C13H12AgN3O3 (No. 2) by r2SCAN+rVV10 → hole effective mass along the c axis 4.0 mₑ
CoCdTeO6 (No. 163) by r2SCAN+U → ab-plane hole mass 7.5 mₑ, hole effective mass along the c axis 7.3 mₑ
HfKCsS3 (No. 15) by r2SCAN+rVV10 → effective mass of holes at 12° to the c-axis 0.77 mₑ, effective hole mass along a direction tilted 12° from the normal to the b–c plane 1.8 mₑ
Ac2TlRb3O6 (No. 12) by DFT (r2SCAN) → hole effective mass at 2 degrees from the crystallographic a direction 2.4 mₑ, mh* along b 2.4 mₑ, hole effective mass at 2° from the c* axis 5.6 mₑ
ZnGeS3O12 (No. 161) by DFT (r2SCAN) → ab-plane hole mass 31 mₑ, hole effective mass along the c axis 11 mₑ
CuFe3P4O16 (No. 6) by r2SCAN+U → mh* along b 2.5 mₑ, effective hole mass parallel to a 9.7 mₑ
SrAg2O4 (I41/a) by DFT (r2SCAN) → ab-plane hole mass 4.4 mₑ, hole effective mass along the c axis 5.2 mₑ
KTlB2H8 (No. 166) by DFT (r2SCAN) → ab-plane hole mass 1.2 mₑ, hole effective mass along the c axis 0.79 mₑ
AlScSr2S5 (No. 36) by DFT (r2SCAN) → mh* along b 0.84 mₑ, effective hole mass parallel to a 2.8 mₑ, hole effective mass along the c axis 3.2 mₑ
C4H16As2N2O8 (No. 14) by r2SCAN+rVV10 → mh* along b 11 mₑ, hole mass 28° off [10−1] 21 mₑ
CdAt (No. 164) by r2SCAN+rVV10 → ab-plane hole mass 3.2 mₑ, hole effective mass along the c axis 0.16 mₑ
BaAu(SeO3)2 (C2/c) by DFT (r2SCAN) → mh* along b 4.6 mₑ, effective hole mass along a direction tilted 27° from the normal to the b–c plane 29 mₑ